{"formula": "oxidative addition Co(CO)3(g) + H2O(g) → CoH(OH)(CO)3(g)", "xc": "ωB97X-D3(BJ)", "Co Hirshfeld charge (product) [e]": 0.04}